Simulation summary

amorphous SiBCN with 8% H (modelled as Si28B24N54C8H10), reaction B-C + H2 → B-H + H-C of one molecule with one B-C bond, at one 1.42 Å bond picked for a low product, with the attacked B bonded to 1 N and 1 C, and the leaving C to 1 B and 2 Si at angles of 117° and 125° to the bond, in the product; r2SCAN+rVV10 (remark: the glass is a bond-switching model; other bonds change too; the attacked bond doesn't fully break); distance from the attacked B to the leaving C: 1.62 Å; distance from the attacked B to the molecule's attacking H: 1.20 Å; distance from the molecule's attacking H to the transferred H: 3.20 Å; distance from the leaving C to the transferred H: 1.11 Å